First-principles data

## V_Si close to the interface of Si grown pseudomorphically on Si₀.₇₅Ge₀.₂₅(001), 2.1 Å into the Si0.75Ge0.25 from interface 1, at a site bonded to 4 Si
HISS results
remark: one site in one model; one charge is only metastable; a nearby site is lower; a lower state of another sort isn't counted; the same calculation in HSE06 missed its lab check
transition level above valence band of Si0.75Ge0.25 (+2/+1): -0.04 eV

## SiO₂(0001) (α-quartz, 9.7 geminal silanols/nm²), C atom (in C2H6In; bonded to 3 H and In; one of 2 alike) of the adsorbed product of the step O-H* + InMe3 → O-InMe2* + CH4, coverage 0.70 per nm²
PBEsol ΔSCF on r2SCAN+rVV10 geometries results
remark: not checked against measurements; the product may have lower forms
core-level C 1s binding-energy shift (relative to C bonded to 3 H and In in gaseous InMe3): 0.02 eV

## (0001)-oriented α-Al₂O₃ with its surface hydroxylated to 15.3 bridging OH per nm², surface O atom (bonded to H and 2 Al, and to Ta of the adsorbate; donating 2 H bonds to O; 0.2 Å above the adsorbate-free surface's top heavy atom) beside intact adsorbed Ta(NtBu)(NMe2)3, coverage 0.73 per nm²
PBEsol ΔSCF on r2SCAN+rVV10 geometries results
remark: its lab check passed, but had no case like this
core-level O 1s binding energy (from the vacuum level of the adsorbate-free surface, calibrated to one measured line): 535.49 eV
core-level O 1s binding-energy shift (relative to the substrate's own line): 1.15 eV

## homogeneous gas-phase protolytic reaction between TaClI₄ and HCl producing TaCl₂I₃ and HI
transition-state theory with Eckart tunneling on r2SCAN-D4//ωB97X-D3(BJ) results
remark: the same calculation in ωB97M-V missed its lab check on rates
log10 of the rate constant in cm³ molecule⁻¹ s⁻¹ (100 °C, high-pressure limit): -14.3
log10 of the rate constant in cm³ molecule⁻¹ s⁻¹ (200 °C, high-pressure limit): -14.1
log10 of the rate constant in cm³ molecule⁻¹ s⁻¹ (300 °C, high-pressure limit): -13.8
log10 of the rate constant in cm³ molecule⁻¹ s⁻¹ (400 °C, high-pressure limit): -13.7

## Al(CH₃)₃ on the PF₃-modified RuAl(100) slab (aluminum termination, initial PF₃ surface density 1.9 per nm²), 1.07 nm² cell
r2SCAN+rVV10//rev-vdW-DF2 results
remark: the same calculation in rev-vdW-DF2 missed its lab check on clean surfaces; an adsorbed state may be short-lived
adsorption energy (negative if bound): -1.97 eV
change in adsorption energy from the clean surface (positive if weaker): -0.26 eV

## dissociation of adsorbed HCHO into HCO* and H* on Ru(0001) bearing 1.3 2,4-dimethylpentadienyl per nm², 1.59 nm² cell, dmpd: 2,4-dimethylpentadienyl
harmonic transition-state theory on rev-vdW-DF2 results
remark: this method missed its lab check on clean surfaces' barriers; any barrier to entering the layer is left out
log10 of the reaction probability per collision from the gas (300 °C, if the layer doesn't block it): 0.0

## amorphous ternary oxide containing indium and zinc in a mole ratio of 5 to 1, Zn atom (neighbours O at 1.89, 2.02, 2.03 and 2.05 Å; nearest metal In at 2.77 Å; 1.33 Å from the defect) at an O vacancy (charge +2; the missing O was bonded to 3 In and 1 Zn; nearest metals Zn at 1.3 Å, In at 2.3 Å, In at 2.4 Å, In at 2.9 Å and Zn at 3.2 Å)
HSE06 on r2SCAN geometries results
remark: such values missed their lab check; a learned potential made the glass; includes a lasting rearrangement of the glass
quadrupole coupling C_Q of ⁶⁷Zn: -25.4 MHz
field-gradient asymmetry η: 0.30

## amorphous ternary oxide containing indium and zinc in a mole ratio of 1 to 2, O atom (neighbours Zn at 2.05 Å (which has 4 O), Zn at 2.07 Å (4 O), Zn at 2.07 Å (5 O), In at 2.16 Å (5 O)), defect-free, quenched sample 6, 1 eV broadening, energy scale calibrated to ZnO's measured peak
r2SCAN with a full core hole results
remark: not checked against measurements; a learned potential made the glass
peak cross-section of the O K-edge absorption (1st of 4 peaks): 0.84 Mb
peak cross-section of the O K-edge absorption (2nd of 4 peaks): 0.92 Mb
peak cross-section of the O K-edge absorption (3rd of 4 peaks): 0.89 Mb
peak cross-section of the O K-edge absorption (4th of 4 peaks): 0.52 Mb

## HfZrO₄ [Pc], titanium–aluminum defect pair (Ti_Hf–Al_Zr), polar orthorhombic phase, Hf and Zr in alternate (001) planes, charge 0, spin 1/2, about C1 symmetry, nucleus: O with 1 Ti at 1.96 Å and 2 Zr at 2.03 to 2.28 Å, 2.7 Å from the atom with the most spin
r2SCAN on HSE06 geometries results
remark: a lower, rearranged state exists; in a test radical the isotropic part was over 25% off the all-electron value
isotropic ¹⁷O hyperfine coupling a: -10.1 MHz
axial ¹⁷O hyperfine coupling b (A∥ = a + 2b): -9.41 MHz

## GaP, vacancy–tellurium defect pair (V_Ga–Te_P), charge -1, spin 1/2, about Cs symmetry, nucleus: P with 4 Ga at 2.36 to 2.38 Å, 3.79 Å from the atom with the most spin, mean of 2 alike
r2SCAN on HSE06 geometries results
net spin on the atom (in its Voronoi cell): 0.046 electrons

## 1L α-In₂Se₃, at +2% biaxial strain, in a form with sixfold metals and the middle anion off-centre, on the polar form's lattice
r2SCAN+rVV10 results
remark: not checked against measurements
energy relative to the polar form: 56.38 meV per 5-atom cell

## amorphous ternary oxide containing gallium and zinc in a mole ratio of 1 to 2, Zn atom (neighbours O at 1.87, 1.96, 2.05 and 2.07 Å; nearest metal Ga at 2.89 Å; 2.5 Å from the defect) at interstitial H (charge +1; as a hydroxyl; nearest metals Zn at 2.5 Å, Zn at 2.5 Å, Zn at 2.5 Å, Zn at 2.8 Å and Zn at 2.8 Å)
LAK ΔSCF on r2SCAN geometries results
remark: not checked against measurements; a learned potential made the glass; without the cell's charged background, about 0.2 eV higher per unit of positive charge
core-level Zn 2p binding-energy shift (relative to its element's mean in the defect-free film): 0.58 eV

## amorphous ternary oxide containing gallium and zinc in a mole ratio of 1 to 1, O atom (bonded to 1 Ga and 2 Zn at 1.81 to 2.03 Å), defect-free, quenched sample 3
LAK on r2SCAN geometries results
remark: such values missed their lab check; a learned potential made the glass
quadrupole coupling C_Q of ¹⁷O: 4.08 MHz

## homogeneous gas-phase protolytic reaction between Ta(CH₃)(OH)₂Cl₂ and H₂O producing Ta(OH)₃Cl₂ and CH₄
PW6B95-D3(BJ)//ωB97X-D3(BJ) results
remark: the same calculation in ωB97M-V missed its lab check on transition metals' reaction enthalpies
reaction enthalpy at 298 K: -141.3 kJ/mol

## β-Si₃N₄ [P6₃/m], technetium-on-silicon substitution, net spin 1 μB at charge +2 and 2 μB at charge +1
HISS + one-dimensional multiphonon theory with HSE06 coupling results
remark: depends on where the coupling is taken; such values missed their lab check badly, and real capture can be far faster
direct multiphonon capture cross-section at 300 K (hole capture at charge +1): 1.7e-22 cm²

## InP, interstitial chromium diffusion, path: the lowest for long-range travel, charge +1
DFT (r2SCAN) results
remark: this method missed its lab check
migration volume (positive if pressure raises the barrier): -0.5 Å³
slope of the migration barrier with tensile biaxial strain in the (001) plane (minimum over orientations): 1 meV/%
slope of the migration barrier with tensile biaxial strain in the (001) plane (maximum over orientations): 5 meV/%
slope of the migration barrier with tensile strain under uniaxial stress along [110] (minimum over orientations): -4 meV/%
slope of the migration barrier with tensile strain under uniaxial stress along [110] (maximum over orientations): 8 meV/%

## clean (2 × 1) Si(001) surface, band of the Ge-H stretch of GeH3 bonded to Si (the lower in wavenumber of 2 such; one mode per cell) at the reacting site after the step GeH4(g) → GeH3* + H* (at the two atoms of one dimer (bare Si and bare Sn)), 2.4 nm² cell
DFT-PBEsol results
remark: not checked against measurements; the product may have lower forms
infrared intensity (per cell, field normal to the surface): 4.6 km/mol

## single W adatom at a type-A step edge (square microfacet) of Ir(111)
transition-state theory on r2SCAN+rVV10 results
remark: this method missed its lab check on barriers; the prefactor is assumed, and may be tenfold off
rate per path of descending the step by exchange (25 °C): 660 s⁻¹
rate per path of descending the step by exchange (100 °C): 58000 s⁻¹
rate per path of descending the step by exchange (250 °C): 9.4e+06 s⁻¹
rate per path of descending the step by exchange (400 °C): 1.6e+08 s⁻¹

## hexagonal La2O3 [P-3m1], Y on La's site next to interstitial H, charge 0, spin 1/2, about Cs symmetry, nucleus: O with 4 La at 2.36 to 2.44 Å and 1 H at 2.45 Å, 2.45 Å from the atom with the most spin, mean of 2 alike
r2SCAN on HSE06 geometries results
remark: this charge is never the stable one
quadrupole coupling eQVzz/h of ¹⁷O: -0.45 MHz
net spin on the atom (in its Voronoi cell): 0.061 electrons

## reaction Ni(CH2CHCH2)Cp(g) → Ni(s) + CpH(g) + 1/2 CH2CHCHCH2(g) + 1/2 C2H2(g)
r2SCAN+rVV10//rev-vdW-DF2 results
remark: this method missed its lab check, putting depositions too far uphill
electronic reaction energy: 0.98 eV
reaction free energy with each gas at 1 bar (200 °C): 0.15 eV
reaction free energy with each gas at 1 bar (300 °C): -0.01 eV
reaction free energy with each gas at 1 bar (400 °C): -0.17 eV

## wurtzite AlN [P63mc], C on N's site next to a vacancy of Al, net spin 0 μB at charge -2 and 1 μB at charge -3, in a metastable form at charge -2
DD-r2SCAN results
remark: a lower electronic state was found; the pair isn't bound at some charges
transition level above valence band (-2/-3): 3.46 eV
transition level below conduction band (-2/-3): 3.18 eV

## tetragonal CuAl₂ [I4/mcm], cadmium-on-copper substitution, rich limits set by the pure elements or spontaneous vacancies, ignoring other compounds
optB86b-vdW on r2SCAN geometries results
remark: not checked against measurements
solution energy (Cu-rich, Cd from bulk Cd): 1.55 eV
solution energy (Al-rich, Cd from bulk Cd): 1.07 eV

## adsorbate-free rutile TiO₂(110), reaction MeOH → OMe* + H* (dissociative adsorption), 1.15 nm² cell
ωB97M-V//r2SCAN+rVV10 results
remark: not checked against measurements; sensitive to the slab's thickness
adsorption energy before reaction (negative if bound): -1.37 eV
reaction energy (from the separated reactants to the product): -1.59 eV

## an extra Ga atom in amorphous La2O3, charge +3, mean over cells
PBEsol on r2SCAN geometries results
remark: not checked against measurements; a learned potential made the glass
barrier to migrate 10 Å from its lowest site: 3.13 eV

## gas-phase ligand exchange Ni(tmeda)Cl2 + SiH2I2 → Ni(tmeda)ClI + SiH2ClI, tmeda: tetramethylethylenediamine
transition-state theory with Eckart tunneling on ωB97M-V//ωB97X-D3(BJ) results
remark: not checked against measurements
log10 of the rate constant in cm³ molecule⁻¹ s⁻¹ (100 °C, high-pressure limit): -21.6
log10 of the rate constant in cm³ molecule⁻¹ s⁻¹ (200 °C, high-pressure limit): -20.6
log10 of the rate constant in cm³ molecule⁻¹ s⁻¹ (300 °C, high-pressure limit): -19.9
log10 of the rate constant in cm³ molecule⁻¹ s⁻¹ (400 °C, high-pressure limit): -19.4

## beta-Ga₂O₃ [C2/m], rhenium-on-gallium substitution, charge +4, on the Ga site with 4 O at 1.84 to 1.87 Å
DFT (r2SCAN) results
Bader charge of O (mean over 2 atoms 1.7 Å from the defect's centre): -0.91 e
Bader charge of O (mean over 2 atoms 1.8 Å from the defect's centre): -1.04 e
Bader charge of O (one atom 2.3 Å from the defect's centre): -1.26 e
Bader charge of O (one atom 2.4 Å from the defect's centre): -1.26 e
Bader charge of Ga (mean over 2 atoms 3.0 Å from the defect's centre): 1.99 e
Bader charge of O (mean over 2 atoms 3.3 Å from the defect's centre): -1.29 e

## clean, distorted cubic TaN(100) surface, surface Ta atom (bonded to 5 N, and to Cl of the adsorbate; 0.7 Å below the adsorbate-free surface's top heavy atom; one of 2 alike) beside intact adsorbed ZrCl4, coverage 0.65 per nm²
PBEsol ΔSCF on r2SCAN+rVV10 geometries results
remark: its lab check passed, but had no case like this; the thin slab distorts; the surface is metastable, as it has a lower form; the slab is probably too thin, so it may be 0.4 eV off
core-level Ta 4f7/2 binding-energy shift (relative to the substrate's own line): 0.01 eV

## orthorhombic HfO₂ [Pca2₁], tantalum–scandium defect pair (Ta_Hf–Sc_Hf), charge -1, spin 1/2, about C1 symmetry, nucleus: Sc with 7 O at 2.12 to 2.34 Å, part of the defect, 3.67 Å from the atom with the most spin
hybrid DFT (HSE06) results
remark: transition-metal guests' couplings missed their lab check; the electron may be partly the host's own
isotropic ⁴⁵Sc hyperfine coupling a: 0.39 MHz
axial ⁴⁵Sc hyperfine coupling b (A∥ = a + 2b): 0.41 MHz

## MgO, niobium-on-magnesium substitution, charge 0, spin 3/2, about Oh symmetry, nucleus: Nb with 6 O at 2.21 Å, part of the defect and with the most spin
DD-PBE0 on HSE06 geometries results
remark: not checked against measurements
quadrupole coupling eQVzz/h of ⁹³Nb: 0.00 MHz

## cubic W [Pm3̄n], interstitial iodine diffusion, at the highest saddle for diffusion in three dimensions, I next to 10 W, host W displaced off the lattice sites
DFT (r2SCAN) results
remark: rough, from a coarse k-mesh
relaxation volume: 29.6 Å³

## hydroxylated wurtzite ZnO(101̄0) (OH_t 3.0 nm⁻², OH_br 3.0 nm⁻², H₂O 3.0 nm⁻²), N atom (in C6H18N3Zr; bonded to 2 C and Zr; one of 3 alike) of the adsorbed product of the step O-H* + Zr(NMe2)4 → O-Zr(NMe2)3* + HNMe2, coverage 0.75 per nm²
PBEsol ΔSCF on r2SCAN+rVV10 geometries results
remark: not checked against measurements; the product may have lower forms
core-level N 1s binding-energy shift (relative to N bonded to 2 C and Zr in gaseous Zr(NMe2)4): -0.79 eV

## gaseous ZnMePh, name: methyl(phenyl)zinc
G0W0@ωB97X-D3(BJ)//ωB97X-D3(BJ) results
binding energy of occupied level 1 (counted from the highest, with levels of like energy grouped): 9.0 eV